First-principles data

scandium monoselenide (ScSe) (space group P63/mmc), I_Se (site 1 of 2), 1 of 16 replaced by PBEsol => density of states within about 0.4 eV of the Fermi energy 0.544 states/eV per atom
FeIn2Ti6 (space group P-62m) by TM => density of states within about 0.4 eV of the Fermi energy 1.181 states/eV per atom
Co3FeY2 (space group P63/mmc) by optPBE-vdW => density of states within about 0.4 eV of the Fermi energy 1.179 states/eV per atom, spin polarization around the Fermi energy -35.63 %, largest local spin magnetic moment μ_spin 2.098 μ_B
Al3Cu2Y (space group P6/mmm), Hf_Y, 1 of 6 replaced by HSE06 => density of states within about 0.4 eV of the Fermi energy 0.230 states/eV per atom